DFT results

Formula, Space group, System, Method, Remark, Surface energy γ [J/m²]
Bi2 Cd1 Sr1(118), I4/mmm, -, r2SCAN+rVV10, -, 0.65
Sr4FeO6, R-3c, (10-11) surface, DFT (r2SCAN), -, 0.88
O6 Sb1 Ti1 Tl1(0001), P312, -, DFT (r2SCAN), may be polar, 1.54
Al1 Mn3 Nb2(10-12), P6_3/mmc, -, DFT (r2SCAN), -, 2.44